[HSE] BeZnS2 (Cm), (11-20) surface, 7.2 Å film: theoretical band gap = 4.26 eV
[GGA-PBEsol] Ba2LiAgHfS5 (#2): electron effective mass m* = 0.49 m_e
[MACE-MPA-0 (machine-learned potential)] PbSnSSe (#166): B0 = 48 GPa
[GGA-PBEsol] MgLaCoAl2 (#123) (remark: doubtful: the average over energy may be far from the value at the Fermi level itself, and can even change the other way): near-Fermi-level density of states (DOS, window half-width ≈ 0.4 eV) = 0.422 states/eV per atom
[GGA-PBEsol] Mo3MnAl2C2 (#156), (11-20) facet, 4.4 Å film: mean nearest-neighbour distance = 2.149 Å, extent of the slab's atomic coordinates along the surface normal = 3.269 Å, minimum interatomic distance = 1.884 Å
[optPBE-vdW] HfSi2 (#15), Nb substitutional on Hf (Nb_Hf), 1 in 10 (remark: doubtful: it includes the strain energy of another functional's geometry): substitutional energy = 0.65 eV
[HSE] Zr4Sn2CN (P-3m1), (11-20) surface, 5.0 Å film: near-Fermi-level density of states (DOS, window half-width ≈ 0.2 eV) = 0.500 states/eV per atom
[r²SCAN] Y8As4PSe3 (#166), neutral Se on the As site (Se_As) (site 2 of 2), 32-atom cell: near-Fermi-level density of states (DOS, window half-width ≈ 0.4 eV) = 0.308 states/eV per atom
[DFT-LDA] Cd5S3Te2 (#160) (remark: doubtful: it includes the strain energy of another functional's geometry): ΔHf = -0.49 eV per atom
[r2SCAN+rVV10] BaCoTe2O8 (#12), (100) facet, 8.4 Å film: electron affinity χ = 5.02 eV
[AM05] Mg4La2PtCu (#38), neutral vacant La site (Va_La) (next to 10 Mg and 3 Pt), 32-atom cell: near-Fermi-level density of states (DOS, window half-width ≈ 0.4 eV) = 0.602 states/eV per atom
[r2SCAN+SOC] In2AlAsSb2 (Pm), neutral Sb-on-In antisite (site 4 of 4), 24-atom cell, from the pure elements (remark: doubtful: it includes the strain energy of another functional's geometry): formation enthalpy = 1.72 eV
[HSE] PdAu2Sn4 (#12), (010) facet, 8.3 Å film: near-Fermi-level density of states (DOS, window half-width ≈ 0.2 eV) = 0.417 states/eV per atom
[GGA-PBEsol] BaPdZn2 (#63), (110) facet, 11.8 Å film: near-Fermi-level density of states (DOS, window half-width ≈ 0.2 eV) = 0.493 states/eV per atom
[r2SCAN+SOC] Ca2AgAl7 (#115), Li substitutional on Ag (Li_Ag), 1 in 4 (remark: doubtful: it includes the strain energy of another functional's geometry): substitutional energy = 0.27 eV
[r²SCAN] MgNi4As2 (#136), (001) facet, 7.3 Å film: mean nearest-neighbour distance = 2.358 Å, extent of the slab's atomic coordinates along the surface normal = 5.918 Å, minimum interatomic distance = 2.282 Å
[HSE] CaPbO3 (Pnma), (100) surface, 8.9 Å film: theoretical min. direct gap = 1.818 eV
[GGA-PBEsol] Ag3I2ClBr6 (#12) (remark: doubtful: the gap is so narrow that the bands may be inverted): mh* (harmonic average over directions) = 0.982 m_e
[r2SCAN+rVV10] ZrRhNiIn (#216), Cd substitutional on In (Cd_In), 1 in 8: substitutional energy = 0.63 eV
[r²SCAN] A15 Nb3Si (#223), Mg substitutional on Nb (Mg_Nb), 1 in 24: near-Fermi-level density of states (DOS, window half-width ≈ 0.4 eV) = 0.858 states/eV per atom
[WC] Pb2CdSSe2 (#107), (110) facet, 11.9 Å film (remark: doubtful: it includes the strain energy of another functional's geometry): surface energy per unit area = 0.26 J m⁻²
[HISS+SOC] Te (#19), (010) facet, 8.5 Å film: ionization potential (IP) = 4.98 eV [measured: Te (P3121): ionisation energy 4.9 eV (sum of gap and electron affinity)]
[r2SCAN+rVV10] Ti3Cu2O (#213), (001) facet, 8.3 Å film: theoretical band gap = 0.00 eV
[HSE] CaLaPd5P2 (P4/mmm), Zr substituting for La, 1 in 4: substitutional energy = 1.84 eV
[r²SCAN] Zr3Ru2Si4 (#12), neutral H interstitial (H_i), 27-atom cell, from the pure elements: formation enthalpy = 0.21 eV
[HSE] BaMg2Ag2Ga2 (#166), (10-11) facet, 7.8 Å film: near-Fermi-level density of states (DOS, window half-width ≈ 0.2 eV) = 0.460 states/eV per atom
[DFT-LDA] Cd2GeAs4 (#62): theoretical widest gap in the density of states around EF = 0.227 eV, theoretical energy gap between occupied and unoccupied states = 0.227 eV
[OFR2] CaAu (#63), neutral vacant Au site (Va_Au), 24-atom cell: near-Fermi-level density of states (DOS, window half-width ≈ 0.4 eV) = 0.539 states/eV per atom
[r²SCAN] Zr3Ir2NiZnAl2 (Cm), Ti substituting for Zr (site 1 of 2), 1 in 9: unit-cell edge length a = 7.162 Å, lattice parameter b = 12.19 Å, c lattice constant = 3.398 Å, ⟨d⟩ from the doped site to its 11 NNs = 2.859 Å, ΔV_atom/V_atom = -1.288 %
[r²SCAN] Mg2Cd2S3Te (R3m), (11-20) surface, 10.5 Å film: surface energy per unit area = 0.41 J m⁻²
[GGA-PBEsol] K2NH5 (Cm): average bond length from K to its 10 closest atoms = 2.849 Å
[HSE] Ti3Ir2Pt, thin film exposing the (101) face, about 11 Å thick ({301} on the underlying tetragonal axes), with Rh for the outermost Ir: workfunction = 3.75 eV